## Ti2TaPd in P4/mmm
r2SCAN results
dNN(Ti–Pd): 2.76 Å
dNN(Ti–Ta): 2.79 Å